Simulation summary

We ran r²SCAN on VRuIrPt (space group Pmmm) and found that its bulk modulus is 314 GPa.